Computed values

delta-NbNi₃, [010], [100] shear strain component = +2.25% by r2SCAN meta-GGA → density of states within about 0.2 eV of the Fermi energy 0.616 states/eV per atom, ΔE vs. the undeformed cell 1.170 meV per atom, τ_shear 1.330 GPa
MgTi2C (space group R-3m) by v2-sregTM → density of states within about 0.2 eV of the Fermi energy 0.557 states/eV per atom, average band velocity magnitude at E_F 2.689 10⁵ m/s
FeCo3Ni4 (space group Immm), +1.6% biaxial strain in the (100) plane by r2SCAN meta-GGA → density of states within about 0.2 eV of the Fermi energy 0.810 states/eV per atom, electron spin polarization in an energy window around E_F -66.20 %, maximum spin magnetic moment on a single atom 2.975 μB, ΔE vs. the undeformed cell 3.403 meV per atom, average of the two in-plane principal stresses (tension taken as positive) 2.957 GPa
MgSc2Ir (space group P4/mmm), -0.5% biaxial strain in the (110) plane by r2SCAN meta-GGA → density of states within about 0.2 eV of the Fermi energy 0.537 states/eV per atom, average band velocity magnitude at E_F 4.279 10⁵ m/s, ΔE vs. the undeformed cell 0.368 meV per atom, average of the two in-plane principal stresses (tension taken as positive) -0.486 GPa
W₂N (space group P4₂/mnm) by HSE06 hybrid DFT → density of states within about 0.2 eV of the Fermi energy 0.425 states/eV per atom
VW2 (space group I4/mmm), on the lattice of VMn2 by r2SCAN meta-GGA → density of states within about 0.2 eV of the Fermi energy 0.371 states/eV per atom, average band velocity magnitude at E_F 9.624 10⁵ m/s
Sc₄Ni₃In (space group R3̄m), in the Sc₄Pd₃In lattice by r2SCAN+rVV10 → density of states within about 0.2 eV of the Fermi energy 0.650 states/eV per atom
TiTa₂W₅ (space group Pm) by MS-PBEl → density of states within about 0.2 eV of the Fermi energy 0.811 states/eV per atom